{"compound": "glassy TiSi2O6", "system": "one H2O molecule, at one cell's bottleneck, in a ring of 5 Ti, 7 Si and 12 O atoms, centred 1.82 Å from the nearest atom of the undisturbed glass, closest contact H to O 2.02 Å", "method": "r²SCAN on r²SCAN+rVV10 geometries", "remark": "not checked against measurements; a learned potential made the glass; one of the path's saddles is unconfirmed, so the barrier may be too low; a lower path may be missing", "barrier to permeation (highest point of the easiest path through the glass, relative to the free gas) [eV]": 0.04, "barrier to diffusion (highest point of the easiest path through the glass, relative to the lowest site) [eV]": 0.92}
{"compound": "Ni", "space_group": "Fm-3m, no. 225", "system": "tensile axis ∥ [211], all other σij = 0", "method": "DFT-PBEsol", "magnetic moment (per 1-atom cell, at 0% tensile strain) [μB]": 0.62, "magnetic moment (per 1-atom cell, at 1% tensile strain) [μB]": 0.62, "magnetic moment (per 1-atom cell, at 2.5% tensile strain) [μB]": 0.62, "magnetic moment (per 1-atom cell, at 5% tensile strain) [μB]": 0.63, "magnetic moment (per 1-atom cell, at 7.5% tensile strain) [μB]": 0.63}
{"compound": "the transition state of the gas-phase protolysis Nb(NH2)2Cl3 + NH3 → Nb(NH2)3Cl2 + HCl", "system": "singlet path", "method": "ωB97X-D3(BJ)", "H-Cl distance (forming bond) [Å]": 1.46, "H-Cl Mayer bond order (forming bond)": 0.66}
{"compound": "amorphous gallium zinc oxide with an atomic Ga:Zn ratio of 2:1", "system": "Ga atom (bonded to 4 O; 3.09 Å from the defect) at an O vacancy (charge +2; the missing O was bonded to 2 Ga and 1 Zn; nearest metals Ga at 2.0 Å, Ga at 2.3 Å, Zn at 2.5 Å, Ga at 3.1 Å and Ga at 3.4 Å)", "method": "DFT-r2SCAN", "remark": "such values missed their lab check; a learned potential made the glass; includes a lasting rearrangement of the glass; the sign means little, as η is near 1", "quadrupole coupling C_Q of ⁷¹Ga [MHz]": -8.9, "field-gradient asymmetry η": 0.96}
{"compound": "aqueous-phase [Ru(C2H3O2)2(OH)(H2O)3]", "system": "octahedral, doublet, ligand bound by 2 carboxyl O; ligand, in any protonation state: acetate", "method": "B3LYP-D4/C-PCM with no outer waters", "O-H bond length of the most positive H [Å]": 0.973, "zero-point energy [kJ/mol]": 503.7, "coordination number of Ru": 6}
{"compound": "adsorbate-free Pt (111) facet", "system": "Si atom (in C3H9Si; bonded to 3 C, and to Pt of the surface) of reacted SiHMe3 (split into C3H9Si (on Pt) and H (on Pt)), 0.94 nm⁻² coverage", "method": "r²SCAN ΔSCF on r²SCAN+rVV10 geometries", "remark": "not checked against measurements; other products may be lower", "core-level Si 2p3/2 binding-energy shift (relative to Si bonded to H and 3 C in gaseous SiHMe3, after adding the adsorbate-free surface's work function) [eV]": -1.06, "initial-state part of the Si 2p3/2 shift (relative to Si bonded to H and 3 C in gaseous SiHMe3, after adding the adsorbate-free surface's work function) [eV]": 1.48, "final-state (screening) part of the Si 2p3/2 shift (relative to Si bonded to H and 3 C in gaseous SiHMe3, after adding the adsorbate-free surface's work function) [eV]": -2.54}
{"compound": "intermediate of the gas-phase ligand exchange NbCp(CO)4 + AlCl3 → NbCl(CO)4 + AlCpCl2", "system": "singlet state, old and new bonds both present", "method": "ωB97X-D3(BJ)", "entropy at 298 K and 1 bar relative to the separated reactants [J/(mol K)]": -183.7, "Nb-Cl distance (additional bond between the two reactants) [Å]": 2.69, "Nb-Cl Mayer bond order (additional bond between the two reactants)": 0.42, "total Hirshfeld charge on the first reactant's atoms [e]": 0.08}
{"compound": "a-HfO2/a-InGa3Zn2O8 stack", "system": "O vacancy with added 2 F (charge 0; 0.3 Å into the amorphous HfO2 from the interface; nearest its centre are F at 0.9 Å, F at 1.6 Å and In at 2.3 Å) in a stack", "method": "PBEsol on HSE06 geometries", "remark": "atoms' shifts narrowly missed their lab check; one small model of the interface", "initial-state O 1s binding-energy shift caused by the defect (one atom 4.5 Å from the defect's centre) [eV]": 0.10}